Hf₂N (R3̄m) was studied in r²SCAN, where its electric field gradient (EFG) Vzz at hafnium nuclei equals -3.00 ×10²¹ V/m², its η of the EFG at Hf equals 0.00, its abs(CQ) for Hf equals 244 MHz, its highest NQR transition frequency for Hf equals 52.3 MHz, its electric field gradient (EFG) Vzz at nitrogen nuclei equals 0.17 ×10²¹ V/m² and its η of the EFG at N equals 0.00. Within r²SCAN, InO₉Ta₃ (P2₁/m) is found to have an electric field gradient (EFG) Vzz at indium nuclei of -9.94 ×10²¹ V/m², a η of the EFG at In of 0.49, an abs(CQ) for In of 185 MHz and a highest NQR transition frequency for In of 30.3 MHz. Within r²SCAN, Sb₃Sn₃Ti₁₀ (P6̄2m) is found to have an electric field gradient (EFG) Vzz at tin nuclei of 14.3 ×10²¹ V/m², a η of the EFG at Sn of 0.69, an electric field gradient (EFG) Vzz at antimony nuclei of -12.7 ×10²¹ V/m², a η of the EFG at Sb of 0.48, an abs(CQ) for Sb of 167 MHz and a highest NQR transition frequency for Sb of 48.1 MHz. Within r2SCAN+rVV10, C4H11ClSi (Pna21) is found to have an electric field gradient (EFG) Vzz at silicon nuclei of 1.98 ×10²¹ V/m², a η of the EFG at Si of 0.11, an electric field gradient (EFG) Vzz at chlorine nuclei of 34.6 ×10²¹ V/m², a η of the EFG at Cl of 0.02, an abs(CQ) for Cl of 68.3 MHz and a highest NQR transition frequency for Cl of 34.1 MHz. AlCs₂LiP₂ (Ibam) was studied in r2SCAN+rVV10, where its electric field gradient (EFG) Vzz at cesium nuclei equals -2.11 ×10²¹ V/m², its η of the EFG at Cs equals 0.32, its abs(CQ) for Cs equals 0.175 MHz, its highest NQR transition frequency for Cs equals 0.037 MHz, its electric field gradient (EFG) Vzz at lithium nuclei equals 0.143 ×10²¹ V/m² and its η of the EFG at Li equals 0.02. Within r²SCAN, NbSn₂Ti₃ (Cmmm) is found to have an electric field gradient (EFG) Vzz at niobium nuclei of -3.39 ×10²¹ V/m², a η of the EFG at Nb of 0.95, an abs(CQ) for Nb of 26.2 MHz, a highest NQR transition frequency for Nb of 4.03 MHz, an electric field gradient (EFG) Vzz at tin nuclei of 3.67 ×10²¹ V/m² and a η of the EFG at Sn of 0.08. Within r2SCAN+U, NaCaUBr6 (P-31c) is found to have an electric field gradient (EFG) Vzz at sodium nuclei of 0.038 ×10²¹ V/m², a η of the EFG at Na of 0.00, an abs(CQ) for Na of 0.096 MHz, a highest NQR transition frequency for Na of 0.048 MHz, an electric field gradient (EFG) Vzz at calcium nuclei of 0.24 ×10²¹ V/m² and a η of the EFG at Ca of 0.00. F₆GaGeIn (P3m1) was studied in r2SCAN+rVV10, where its electric field gradient (EFG) Vzz at indium nuclei equals -9.24 ×10²¹ V/m², its η of the EFG at In equals 0.00, its abs(CQ) for In equals 173 MHz, its highest NQR transition frequency for In equals 28.8 MHz, its electric field gradient (EFG) Vzz at gallium nuclei equals 3.21 ×10²¹ V/m² and its η of the EFG at Ga equals 0.00. Within r²SCAN, F₆PbPdRb (Imma) is found to have an electric field gradient (EFG) Vzz at rubidium nuclei of -2.51 ×10²¹ V/m², a η of the EFG at Rb of 0.97, an abs(CQ) for Rb of 8.09 MHz, a highest NQR transition frequency for Rb of 4.64 MHz, an electric field gradient (EFG) Vzz at lead nuclei of -23.2 ×10²¹ V/m² and a η of the EFG at Pb of 0.15. Within r²SCAN, Al₅InSc₂ (Amm2) is found to have an electric field gradient (EFG) Vzz at indium nuclei of -3.56 ×10²¹ V/m², a η of the EFG at In of 0.04, an abs(CQ) for In of 66.5 MHz and a highest NQR transition frequency for In of 11.1 MHz. SiY₂Zn₅ (Cmcm) was studied in r²SCAN, where its electric field gradient (EFG) Vzz at silicon nuclei equals -0.78 ×10²¹ V/m² and its η of the EFG at Si equals 0.63. YbZnGaAl2 (I4mm) was studied in r²SCAN, where its electric field gradient (EFG) Vzz at zinc nuclei equals -1.65 ×10²¹ V/m², its η of the EFG at Zn equals 0.00, its abs(CQ) for Zn equals 4.87 MHz, its highest NQR transition frequency for Zn equals 1.46 MHz, its electric field gradient (EFG) Vzz at gallium nuclei equals -2.20 ×10²¹ V/m² and its η of the EFG at Ga equals 0.00. Within r²SCAN, SrIrGa (P-6m2) is found to have an electric field gradient (EFG) Vzz at strontium nuclei of -6.34 ×10²¹ V/m², a η of the EFG at Sr of 0.00, an abs(CQ) for Sr of 46.8 MHz, a highest NQR transition frequency for Sr of 7.80 MHz, an electric field gradient (EFG) Vzz at gallium nuclei of 12.6 ×10²¹ V/m² and a η of the EFG at Ga of 0.00. CoCsO₃Yb (Cmcm) was studied in r2SCAN+U, where its electric field gradient (EFG) Vzz at cesium nuclei equals 10.2 ×10²¹ V/m², its η of the EFG at Cs equals 0.07, its abs(CQ) for Cs equals 0.844 MHz, its highest NQR transition frequency for Cs equals 0.181 MHz, its electric field gradient (EFG) Vzz at cobalt nuclei equals 9.54 ×10²¹ V/m² and its η of the EFG at Co equals 0.34. Cu₂RhSr (R3m) was studied in r²SCAN, where its electric field gradient (EFG) Vzz at strontium nuclei equals -8.69 ×10²¹ V/m², its η of the EFG at Sr equals 0.00, its abs(CQ) for Sr equals 64.1 MHz, its highest NQR transition frequency for Sr equals 10.7 MHz, its electric field gradient (EFG) Vzz at rhodium nuclei equals 5.18 ×10²¹ V/m² and its η of the EFG at Rh equals 0.00. TlGeBrF6 (P1) was studied in r²SCAN, where its electric field gradient (EFG) Vzz at thallium nuclei equals -15.3 ×10²¹ V/m², its η of the EFG at Tl equals 0.99, its electric field gradient (EFG) Vzz at germanium nuclei equals -4.84 ×10²¹ V/m², its η of the EFG at Ge equals 0.55, its abs(CQ) for Ge equals 22.9 MHz and its highest NQR transition frequency for Ge equals 3.73 MHz.